DFT results

Crystal; Symmetry; System; Functional; Remark; Result
Hf2PbC MAX phase; -; relaxed using the r2SCAN functional; r²SCAN + SOC + Boltzmann transport with a constant relaxation time; "the same calculation in r2SCAN missed its lab check on Hall coefficients for a constant mean free path; so anisotropic that a polycrystal's value can lie far from the mean"; "low-field Hall coefficient R_0 for H ∥ a at T = 295 K -8.49 ×10⁻¹⁰ m³/C; low-field ordinary Hall coeff. (295 K, B ∥ c, n-type negative) -0.930 ×10⁻¹⁰ m³/C; low-field ordinary Hall constant at 295 K, averaged over field directions (positive if hole-like) -5.97 ×10⁻¹⁰ m³/C"
interstitial O atom in the vicinity of the a-HfO2/a-In3GaZn2O8 interface; -; 5.8 Å into the amorphous In3GaZn2O8 from interface 2, bonded to 1 O at charge +2, bonded to 1 Ga + 2 In + 1 Zn at charge -2; HSE; "one site in one model; the defect moves or rebonds away from this site; not converged with the cell's size; this method missed its lab check"; "Hubbard U of the defect level, U_eff, with q = 0 as the middle charge state 1.17 eV; Hubbard U of the defect level, U_eff, with q = -1 as the middle charge state -0.50 eV"
Ge(100)-(2×1), with one H on each dimer atom; -; SnCl4 adsorbed, 1.28 nm² cell; rev-vdW-DF2//r²SCAN+rVV10; not checked against measurements; molecular adsorption energy (negative if bound) -0.37 eV
P–O scission by OH⁻(aq) in PO(OH)2-OPO(OH)2 (PSG cluster model); -; 3 additional explicit water molecules, 1 M etchant, dissociative pathway; B3LYP-D4/C-PCM; this method missed its lab check; Gibbs free energy rise ΔG (25 °C, between the two barrier-defining points of ωB97M-V) 102.1 kJ mol⁻¹
Mg3Au; P63/mmc; r2SCAN structure; r²SCAN + Boltzmann transport with a constant mean free path; not checked against measurements; "three-axis-averaged transverse orbital Δρ/ρ(0) at Bℓ = 100 T nm (ℓ the mean free path) 1.8 %; three-axis-averaged transverse orbital Δρ/ρ(0) at Bℓ = 1000 T nm (ℓ the mean free path) 38 %; orbital Δρ/ρ (B ∥ I, three-axis average, Bℓ = 100 T nm) 0.76 %; orbital Δρ/ρ (B ∥ I, three-axis average, Bℓ = 1000 T nm) 12 %"
the reaction CH3CCH* → CH3CC* + H* on Al-terminated RuAl(100); -; -; harmonic transition-state theory on rev-vdW-DF2; "this method missed its lab check on barriers; the program warned about an electronic state"; "log10 of the forward rate constant in s⁻¹ at 200 °C 4.8; log10 of the forward rate constant in s⁻¹ at 300 °C 6.3; log10 of the forward rate constant in s⁻¹ at 400 °C 7.3"
the gas-phase reaction SnH3(iBu) → SnH4 + Me2C=CH2; -; -; CCSD(T)//PBE0-D3(BJ); not checked against measurements; ΔH‡_298K for a single step 316.7 kJ mol⁻¹
surface reaction ScHBr2_ads → ScBr2_ads + H_ads on Al3Sc(111), Al/Sc termination; -; -; RPBE//rev-vdW-DF2; -; barrier height from the adsorbed reactant to the transition state 0.14 eV
gaseous V(O)H2⁺; -; triplet, rearranged, cation of: dihydridooxovanadium; ωB97X-D3(BJ); -; zero-point energy 0.448 eV
the gas-phase reaction Mo(OEt)4 → Mo(OH)(OEt)3 + C2H4; -; -; PBE0-D3(BJ); "not checked against measurements; a ground state's spin is unsure"; "ΔrH(298 K) 77.9 kJ mol⁻¹; molar reaction entropy Δ_rS_m at 298 K and 1 bar 178 J/(mol K)"
Si0.5Ge0.5(100)-(2×1), with one Cl on each dimer atom; -; "etch step (*Ge)(*Si)SiCl2 + H(g) → (*Ge)SiHCl2 + *Si• (H• breaking the Si-Si back bond; once the site has reacted with 1 Cl2), 1.22 nm² cell"; rev-vdW-DF2//r²SCAN+rVV10; "not checked against measurements; includes the strain of a crowded layer; one random arrangement of the alloy"; minimum ΔE_rxn over the sites sampled (separated reactants → product) -2.05 eV
product complex for the gas-phase ligand-exchange reaction RuF5 + AlH3 → RuHF4 + AlH2F; -; on the quartet potential energy surface; ωB97X-D3(BJ) (ωB97X-V for some structures); a structure keeps a stray imaginary mode; entropy difference ΔS vs. free reactants (298 K, 1 bar) -131.6 J/(mol K)
gas-phase reaction Mo(OiPr)6 + NH3 → Mo(NH2)(OiPr)5 + iPrOH; -; -; PBE0-D3(BJ); "not checked against measurements; the barrier from the reactants' complex may be much higher"; "single-step enthalpy barrier at 298 K from separated reactants 92.0 kJ mol⁻¹; ΔS^‡ of the elementary step at 298 K and 1 bar, vs. separated reactants -190 J/(mol K)"
monoclinic Ga2O3; -; Cu_{Ga}, charge 0, spin 1, on the Ga site with 6 O at a mean 2.00 Å, about Cs symmetry, nucleus: O with 3 Ga at 1.87 to 2.08 Å and 1 Cu at 1.98 Å, 1.98 Å from the atom with the most spin; r²SCAN on HSE06 geometries; the sign means little, as η is near 1; ¹⁷O quadrupole coupling constant 2.10 MHz
cubic NiAl; Pm-3m, no. 221; unsupported 0.41-nm-thick nanosheet with (111) faces, made, 5 atomic planes, both outermost planes Al, [10-1] transport at 300 K; r²SCAN; not checked against measurements; "ballistic conductance per unit width for a Fermi level shift of -0.2 eV 6.23 G₀/nm; ballistic conductance per unit width for a Fermi level shift of -0.1 eV 5.63 G₀/nm; ballistic conductance per unit width for a Fermi level shift of +0.1 eV 4.12 G₀/nm; ballistic conductance per unit width for a Fermi level shift of +0.2 eV 3.29 G₀/nm"
amorphous HfO2 with 6.7 F per nm²; -; reaction HfI2* + F* + SiI4(g) → HfI3* + SiFI3(g) at a top Hf atom (originally bonded to 5 F and 1 O), 1.19 nm² cell; ωB97M-V//r²SCAN+rVV10; "not checked against measurements; a state may be metastable; one patch of a glass that a learned potential made; the surface is metastable, as it has a lower form"; reaction energy for uptake of the ligand -0.07 eV
isolated neutral Xe–Bi atom pair; -; lowest potential curve found, separated-atom asymptote set to zero; scalar-relativistic Hartree-Fock; not checked against measurements; "energy relative to the separated atoms at R = 0.9 Å 641.0 eV; energy relative to the separated atoms at R = 1 Å 413.6 eV; energy relative to the separated atoms at R = 1.1 Å 271.9 eV"
gas-phase reaction LaMe3 + H2O → LaMe2(OH) + CH4; -; -; PBE0-D3(BJ); "not checked against measurements; the reactants first form a complex; the barrier from the reactants' complex may be much higher"; "single-step enthalpy barrier at 298 K from separated reactants -79.0 kJ mol⁻¹; ΔS^‡ of the elementary step at 298 K and 1 bar, vs. separated reactants -140 J/(mol K)"
Si2Cl6 on unpassivated, bare Ru(0001); -; coverage 0.99 × 10¹⁴ cm⁻², molecular state; vdW-DF2; "the same calculation in r2SCAN+rVV10 missed its lab check; at best metastable, as a reacted form is lower in r2SCAN+rVV10"; binding energy to the surface (negative if bound) -0.50 eV
isolated neutral He–Y atom pair; -; lowest-energy state found, classical scattering from the repulsive branch, as a function of c.m. collision energy; scalar-relativistic LDA; not checked against measurements; "cross section for momentum transfer at an energy of 100 eV 1.66 Å²; cross section for momentum transfer at an energy of 300 eV 0.810 Å²; cross section for momentum transfer at an energy of 1000 eV 0.306 Å²; cross section for momentum transfer at an energy of 3000 eV 0.105 Å²"
gaseous GeH3(SMe); -; name: (methanethiolato)germane; CCSD(T)//ωB97X-D3(BJ); "not checked against measurements; the ion is at best metastable"; "electron affinity (adiabatic) -0.33 eV; first VDE of the corresponding monoanion 1.22 eV"
amorphous Ga-Zn oxide (Ga:Zn = 1:1); -; "O atom (bonded to 1 Ga and 2 Zn; 3.70 Å from the defect) at an O vacancy holding one H (charge -1; as H on metal; the missing O was bonded to 2 Ga and 2 Zn; nearest metals Ga at 1.5 Å, Ga at 1.6 Å, Zn at 1.9 Å, Zn at 2.4 Å and Zn at 2.9 Å)"; r²SCAN; "not checked against measurements; a learned potential made the glass; metals trap two of the electrons, and in HSE06 such forms are almost never as stable as charge +1; without the cell's charged background, about 0.2 eV higher per unit of positive charge; with the core hole its sign may differ"; "initial-state O 1s binding energy relative to the average for oxygen in the defect-free film 0.23 eV; initial-state O 1s core-level shift (CLS) from the same atom's binding energy in the pristine structure 0.05 eV"
the gas-phase dissociative ionization e⁻ + TaCl2Br → TaClBr + Cl⁺ + 2 e⁻; -; -; B2GP-PLYP-D3(BJ)//ωB97X-D3(BJ); "not checked against measurements; a ground state's spin is unsure"; E_th (thermochemical, 0 K) 17.64 eV
cubic Ir; Fm-3m, no. 225; under [110] uniaxial tensile stress; r²SCAN; past the first instability in r2SCAN; "transverse strain perpendicular to the loading direction and to [001] at 8.8% tensile strain -1.1 %; transverse strain perpendicular to the loading direction and to [001] at 10% tensile strain -1.2 %; transverse strain perpendicular to the loading direction and to [001] at 11.2% tensile strain -1.4 %; transverse strain perpendicular to the loading direction and to [001] at 12.5% tensile strain -1.6 %"
polar orthorhombic (Pca21) HfO2 with Ca on 3.12% of the cation sites and compensating vacancies on 1.56% of the O sites; -; (001) film with ε_xx = ε_yy = +3% in the film plane, one Hf31CaO63 SQS supercell, homogeneous reversal via space group Pbcm, O atoms traversing the cation planes; HSE06 on r²SCAN+rVV10 geometries; not checked against measurements; polarization switching barrier 209.4 meV per formula unit
h-BN; P63/mmc; Mo on B's site; HSE; a charge may not be stable; minimum stable charge q_min -2 e
beta-Si3N4; P63/m; Os on Si's site, net spin 0 μB at charge 0 and 1 μB at charge -1; HSE; such values missed their lab check; "0 K emission peak width (FWHM) for capture of a CBM electron by the 0 charge state 0.51 eV; emission linewidth at 0 K for hole capture by the -1 charge state 0.52 eV"
single Ga atom inserted into an amorphous SiCN:H network with 21 at.% H; -; Fermi level in the centre of the gap; HSE06 on r²SCAN geometries; "not checked against measurements; the glass is a bond-switching model; no lower charge was tried; the guest binds to a flaw of the glass in some cells"; lowest-energy charge state 1 e
TiO2 with a rutile-type crystal structure; -; (101) film at +1% biaxial strain, space group P21/c, the ideal rutile cell's axes; LDA; not checked against measurements; "lattice constant a 4.574 angstrom; unit cell parameter b 4.597 angstrom; unit-cell dimension c 2.912 angstrom; V/Z 30.61 Å³; largest absolute difference between a cell angle and 90° 0.9 deg"
N dangling bond (backed by two Si) near the interface of nitrided SiO2 on Si0.75Ge0.25(110) strained to Si; -; 0.3 Å into the amorphous SiO2 from interface 2, total charge 0, reaction: N• + H2 → N-H + H; HISS; "one path at one site in one model; the released atom ends up bonded, not free; the reactants have a lower arrangement; not checked against measurements"; "forward reaction barrier 0.53 eV; ΔE = E_final − E_initial -1.11 eV"
first intermediate in the aqueous cleavage of the Si-Si bond of Si(SiH3)F2-SiH3 (a cluster model of silicon) by NH3; -; "3 further explicit waters, etchant at 1 mol/L, associative path; at this point: adduct"; B3LYP-D4/C-PCM; -; d(Si–Si) for the bond to the leaving group 2.400 angstrom
bare monoclinic ZrO2(-111); -; -; PBEsol ΔSCF on r²SCAN+rVV10 geometries; "its lab check passed, but had no case like this; its calibration, in a metal, may not carry over"; Zr 3d5/2 core ionization energy at an interior site around 4 Å deep (from the vacuum level, calibrated to one experimental peak) 186.43 eV